Computed values

[HSE06] Cu3As2O8 (space group P-1), -0.75% uniaxial strain along [100] (remark: not the ground state): largest local magnetic moment (spin contribution) = 0.788 μ_B, elastic strain energy = 0.201 meV atom⁻¹, uniaxial normal stress (compression negative) = -0.686 GPa
[vdW-DF-C09] VSe2 (space group P-3m1), alternating spin-up and spin-down (10-10) planes (remark: doubtful): net spin moment = 0.00 μB/atom
[MACE-MPA-0 (machine-learned potential)] NaLu2NbO6 (space group P21/c) (remark: doubtful: the cell is unstable against strain in DFT): bulk modulus B_0 = 100 GPa
[GGA-PBEsol] LaCa2AsO6 (space group P21/c), cell parameters taken from Ca2LaSbO6: calculated direct gap E_g,dir = 3.069 eV